CdO (cadmium(II) oxide) (space group P63mc, no. 186), negative charge carriers (e⁻)
functional: HSE06 with spin–orbit coupling
Seebeck coefficient at 300 K (doping 1e+18 per cm³): -260 μV/K
Seebeck coefficient at 300 K (doping 1e+19 per cm³): -100 μV/K
Seebeck coefficient at 300 K (doping 1e+20 per cm³): -27 μV/K

Zn2NI (space group Pnma, no. 62), hole carriers
functional: HSE06 with spin–orbit coupling
Seebeck coefficient at 300 K (doping 1e+18 per cm³): 619 μV/K
Seebeck coefficient at 300 K (doping 1e+19 per cm³): 422 μV/K
Seebeck coefficient at 300 K (doping 1e+20 per cm³): 241 μV/K
Seebeck coefficient at 300 K (doping 1e+21 per cm³): 119 μV/K

LiTcO4·3H2O (space group P63mc, no. 186), negative charge carriers (e⁻)
functional: r2SCAN with spin–orbit coupling
remark: The electrons are so heavy that they may hop rather than move in bands, which the calculation assumes
Seebeck coefficient at 300 K (doping 1e+18 per cm³): -892 μV/K
Seebeck coefficient at 300 K (doping 1e+19 per cm³): -694 μV/K
Seebeck coefficient at 300 K (doping 1e+20 per cm³): -495 μV/K
Seebeck coefficient at 300 K (doping 1e+21 per cm³): -296 μV/K

Cu2MgSiSe2S2 (space group Fmm2, no. 42), negative charge carriers (e⁻)
functional: r2SCAN with spin–orbit coupling
Seebeck coefficient at 300 K (doping 1e+18 per cm³): -310 μV/K
Seebeck coefficient at 300 K (doping 1e+19 per cm³): -134 μV/K
Seebeck coefficient at 300 K (doping 1e+20 per cm³): -39 μV/K

orthorhombic digallium triselenide (space group Imm2, no. 44), negative charge carriers (e⁻)
functional: HSE06 with spin–orbit coupling
Seebeck coefficient at 300 K (doping 1e+18 per cm³): -267 μV/K
Seebeck coefficient at 300 K (doping 1e+19 per cm³): -103 μV/K
Seebeck coefficient at 300 K (doping 1e+20 per cm³): -52 μV/K

Ag2Ga2TeSe3 (space group C2, no. 5), hole carriers
functional: HSE06 with spin–orbit coupling
Seebeck coefficient at 300 K (doping 1e+18 per cm³): 402 μV/K
Seebeck coefficient at 300 K (doping 1e+19 per cm³): 221 μV/K
Seebeck coefficient at 300 K (doping 1e+20 per cm³): 106 μV/K
Seebeck coefficient at 300 K (doping 1e+21 per cm³): 49 μV/K

Mg4TiN4 (space group P-1), electrons
functional: HSE06 with spin–orbit coupling
Seebeck coefficient at 300 K (doping 1e+18 per cm³): -398 μV/K
Seebeck coefficient at 300 K (doping 1e+19 per cm³): -208 μV/K
Seebeck coefficient at 300 K (doping 1e+20 per cm³): -67 μV/K

CsCa(NO2)3 (space group R3, no. 146), hole carriers
functional: HSE06 with spin–orbit coupling
remark: The holes are so heavy that they may hop rather than move in bands, which the calculation assumes
Seebeck coefficient at 300 K (doping 1e+18 per cm³): 784 μV/K
Seebeck coefficient at 300 K (doping 1e+19 per cm³): 586 μV/K
Seebeck coefficient at 300 K (doping 1e+20 per cm³): 388 μV/K
Seebeck coefficient at 300 K (doping 1e+21 per cm³): 194 μV/K

Na5GaGe2 (space group P21/m, no. 11), negative charge carriers (e⁻)
functional: HSE06 with spin–orbit coupling
Seebeck coefficient at 300 K (doping 1e+18 per cm³): -234 μV/K
Seebeck coefficient at 300 K (doping 1e+19 per cm³): -95 μV/K
Seebeck coefficient at 300 K (doping 1e+20 per cm³): -45 μV/K

ZnIn2SnP4 (space group I-42m, no. 121), hole carriers
functional: r2SCAN with spin–orbit coupling
Seebeck coefficient at 300 K (doping 1e+18 per cm³): 510 μV/K
Seebeck coefficient at 300 K (doping 1e+19 per cm³): 318 μV/K
Seebeck coefficient at 300 K (doping 1e+20 per cm³): 155 μV/K
Seebeck coefficient at 300 K (doping 1e+21 per cm³): 45 μV/K

Sr8PtSi2O14 (space group C2), holes
functional: r2SCAN with spin–orbit coupling
remark: The holes are so heavy that they may hop rather than move in bands, which the calculation assumes
Seebeck coefficient at 300 K (doping 1e+18 per cm³): 728 μV/K
Seebeck coefficient at 300 K (doping 1e+19 per cm³): 529 μV/K
Seebeck coefficient at 300 K (doping 1e+20 per cm³): 330 μV/K
Seebeck coefficient at 300 K (doping 1e+21 per cm³): 117 μV/K

Ge2Ta2O7 (space group Cmc21, no. 36), hole carriers
functional: r2SCAN with spin–orbit coupling
Seebeck coefficient at 300 K (doping 1e+18 per cm³): 600 μV/K
Seebeck coefficient at 300 K (doping 1e+19 per cm³): 401 μV/K
Seebeck coefficient at 300 K (doping 1e+20 per cm³): 204 μV/K
Seebeck coefficient at 300 K (doping 1e+21 per cm³): 59 μV/K

KTaB2O6 (space group Pmn21, no. 31), negative charge carriers (e⁻)
functional: r2SCAN with spin–orbit coupling
Seebeck coefficient at 300 K (doping 1e+18 per cm³): -549 μV/K
Seebeck coefficient at 300 K (doping 1e+19 per cm³): -352 μV/K
Seebeck coefficient at 300 K (doping 1e+20 per cm³): -172 μV/K
Seebeck coefficient at 300 K (doping 1e+21 per cm³): -57 μV/K

Mo2TeSe2S (space group P3m1, no. 156), hole carriers
functional: r2SCAN with spin–orbit coupling
remark: The undoped crystal's own electrons and holes change the coefficient by 10 μV/K or more up to 10²⁰ per cm³ at 300 K, up to 10²⁰ at 600 K and up to 10²¹ at 900 K, and the second set's often at heavier doping and lower temperature too. Those values hang on the overlap, and on giving electrons and holes the same relaxation time. r2SCAN can close a real gap. HSE06 gives these bands no gap
Seebeck coefficient at 300 K (doping 1e+18 per cm³): 25 μV/K
Seebeck coefficient at 300 K (doping 1e+19 per cm³): 29 μV/K
Seebeck coefficient at 300 K (doping 1e+20 per cm³): 57 μV/K
Seebeck coefficient at 300 K (doping 1e+21 per cm³): 23 μV/K

Cd3BeTe4 (space group P-43m), holes
functional: HSE06 with spin–orbit coupling
Seebeck coefficient at 300 K (doping 1e+18 per cm³): 505 μV/K
Seebeck coefficient at 300 K (doping 1e+19 per cm³): 309 μV/K
Seebeck coefficient at 300 K (doping 1e+20 per cm³): 131 μV/K
Seebeck coefficient at 300 K (doping 1e+21 per cm³): 35 μV/K

CaAg2O4 (space group I41/a, no. 88), negative charge carriers (e⁻)
functional: r2SCAN with spin–orbit coupling
remark: The undoped crystal's own electrons and holes change the coefficient by 10 μV/K or more up to 10¹⁸ per cm³ at 900 K, and the second set's often at heavier doping and lower temperature too. Those values hang on the gap, and on giving electrons and holes the same relaxation time. r2SCAN usually makes a gap too narrow. HSE06 gives these bands a gap of 2.48 eV
Seebeck coefficient at 300 K (doping 1e+18 per cm³): -590 μV/K
Seebeck coefficient at 300 K (doping 1e+19 per cm³): -393 μV/K
Seebeck coefficient at 300 K (doping 1e+20 per cm³): -201 μV/K
Seebeck coefficient at 300 K (doping 1e+21 per cm³): -59 μV/K

BaPtO2 (space group Cmcm), holes
functional: HSE06 with spin–orbit coupling
Seebeck coefficient at 300 K (doping 1e+18 per cm³): 702 μV/K
Seebeck coefficient at 300 K (doping 1e+19 per cm³): 504 μV/K
Seebeck coefficient at 300 K (doping 1e+20 per cm³): 306 μV/K
Seebeck coefficient at 300 K (doping 1e+21 per cm³): 106 μV/K

Na3SmBr6 (space group R-3), electrons
functional: r2SCAN with spin–orbit coupling
remark: The electrons are so heavy that they may hop rather than move in bands, which the calculation assumes
Seebeck coefficient at 300 K (doping 1e+18 per cm³): -744 μV/K
Seebeck coefficient at 300 K (doping 1e+19 per cm³): -546 μV/K
Seebeck coefficient at 300 K (doping 1e+20 per cm³): -348 μV/K
Seebeck coefficient at 300 K (doping 1e+21 per cm³): -150 μV/K

SrIr2Ge2 (space group I4/mmm, no. 139), negative charge carriers (e⁻)
functional: HSE06 with spin–orbit coupling
Seebeck coefficient at 300 K (doping 1e+18 per cm³): -1 μV/K
Seebeck coefficient at 300 K (doping 1e+19 per cm³): -1 μV/K
Seebeck coefficient at 300 K (doping 1e+20 per cm³): -1 μV/K
Seebeck coefficient at 300 K (doping 1e+21 per cm³): 0 μV/K

AgZnInSe3 (space group Cm, no. 8), negative charge carriers (e⁻)
functional: HSE06 with spin–orbit coupling
Seebeck coefficient at 300 K (doping 1e+18 per cm³): -216 μV/K
Seebeck coefficient at 300 K (doping 1e+19 per cm³): -74 μV/K

γ-lithium beryllium silicate, hole carriers
functional: HSE06 with spin–orbit coupling
Seebeck coefficient at 300 K (doping 1e+18 per cm³): 611 μV/K
Seebeck coefficient at 300 K (doping 1e+19 per cm³): 414 μV/K
Seebeck coefficient at 300 K (doping 1e+20 per cm³): 226 μV/K
Seebeck coefficient at 300 K (doping 1e+21 per cm³): 111 μV/K

SrTiGeO5 (space group P21/c), holes
functional: r2SCAN with spin–orbit coupling
Seebeck coefficient at 300 K (doping 1e+18 per cm³): 732 μV/K
Seebeck coefficient at 300 K (doping 1e+19 per cm³): 534 μV/K
Seebeck coefficient at 300 K (doping 1e+20 per cm³): 337 μV/K
Seebeck coefficient at 300 K (doping 1e+21 per cm³): 153 μV/K

Na8SnSi6O18 (space group R-3m, no. 166), negative charge carriers (e⁻)
functional: r2SCAN with spin–orbit coupling
Seebeck coefficient at 300 K (doping 1e+18 per cm³): -403 μV/K
Seebeck coefficient at 300 K (doping 1e+19 per cm³): -212 μV/K
Seebeck coefficient at 300 K (doping 1e+20 per cm³): -68 μV/K

Be2GeSiP4 (space group I-4, no. 82), negative charge carriers (e⁻)
functional: r2SCAN with spin–orbit coupling
remark: The undoped crystal's own electrons and holes change the coefficient by 10 μV/K or more up to 10¹⁸ per cm³ at 900 K, and the second set's often at heavier doping and lower temperature too. Those values hang on the gap, and on giving electrons and holes the same relaxation time. r2SCAN usually makes a gap too narrow. HSE06 gives these bands a gap of 1.55 eV
Seebeck coefficient at 300 K (doping 1e+18 per cm³): -357 μV/K
Seebeck coefficient at 300 K (doping 1e+19 per cm³): -173 μV/K
Seebeck coefficient at 300 K (doping 1e+20 per cm³): -55 μV/K

KLiPO3F·H2O (space group P21/c, no. 14), hole carriers
functional: HSE06 with spin–orbit coupling
remark: The holes are so heavy that they may hop rather than move in bands, which the calculation assumes
Seebeck coefficient at 300 K (doping 1e+18 per cm³): 772 μV/K
Seebeck coefficient at 300 K (doping 1e+19 per cm³): 574 μV/K
Seebeck coefficient at 300 K (doping 1e+20 per cm³): 374 μV/K
Seebeck coefficient at 300 K (doping 1e+21 per cm³): 169 μV/K

Ag2SO4 (space group I-42m), electrons
functional: r2SCAN with spin–orbit coupling
Seebeck coefficient at 300 K (doping 1e+18 per cm³): -404 μV/K
Seebeck coefficient at 300 K (doping 1e+19 per cm³): -214 μV/K
Seebeck coefficient at 300 K (doping 1e+20 per cm³): -69 μV/K

Ba2PN3 (space group P-1, no. 2), negative charge carriers (e⁻)
functional: r2SCAN with spin–orbit coupling
Seebeck coefficient at 300 K (doping 1e+18 per cm³): -528 μV/K
Seebeck coefficient at 300 K (doping 1e+19 per cm³): -333 μV/K
Seebeck coefficient at 300 K (doping 1e+20 per cm³): -162 μV/K
Seebeck coefficient at 300 K (doping 1e+21 per cm³): -52 μV/K

stannite Cu2CdSiTe4 (space group I-42m), electrons
functional: r2SCAN with spin–orbit coupling
remark: The undoped crystal's own electrons and holes change the coefficient by 10 μV/K or more up to 10¹⁹ per cm³ at 900 K, and the second set's often at heavier doping and lower temperature too. Those values hang on the gap, and on giving electrons and holes the same relaxation time. r2SCAN usually makes a gap too narrow. HSE06 gives these bands a gap of 1.10 eV
Seebeck coefficient at 300 K (doping 1e+18 per cm³): -386 μV/K
Seebeck coefficient at 300 K (doping 1e+19 per cm³): -197 μV/K
Seebeck coefficient at 300 K (doping 1e+20 per cm³): -64 μV/K
Seebeck coefficient at 300 K (doping 1e+21 per cm³): -18 μV/K

SrSnF6 (space group Fm-3m, no. 225), negative charge carriers (e⁻)
functional: HSE06 with spin–orbit coupling
Seebeck coefficient at 300 K (doping 1e+18 per cm³): -443 μV/K
Seebeck coefficient at 300 K (doping 1e+19 per cm³): -250 μV/K
Seebeck coefficient at 300 K (doping 1e+20 per cm³): -90 μV/K
Seebeck coefficient at 300 K (doping 1e+21 per cm³): -21 μV/K

AgAlGeSe4 (space group I-4, no. 82), hole carriers
functional: r2SCAN with spin–orbit coupling
Seebeck coefficient at 300 K (doping 1e+18 per cm³): 695 μV/K
Seebeck coefficient at 300 K (doping 1e+19 per cm³): 497 μV/K
Seebeck coefficient at 300 K (doping 1e+20 per cm³): 305 μV/K
Seebeck coefficient at 300 K (doping 1e+21 per cm³): 134 μV/K

CaZnSi3O8 (space group P-1), electrons
functional: r2SCAN with spin–orbit coupling
Seebeck coefficient at 300 K (doping 1e+18 per cm³): -403 μV/K
Seebeck coefficient at 300 K (doping 1e+19 per cm³): -212 μV/K
Seebeck coefficient at 300 K (doping 1e+20 per cm³): -68 μV/K

Ag2AuPS4 (space group Fmm2), electrons
functional: r2SCAN with spin–orbit coupling
Seebeck coefficient at 300 K (doping 1e+18 per cm³): -344 μV/K
Seebeck coefficient at 300 K (doping 1e+19 per cm³): -160 μV/K
Seebeck coefficient at 300 K (doping 1e+20 per cm³): -58 μV/K
Seebeck coefficient at 300 K (doping 1e+21 per cm³): -39 μV/K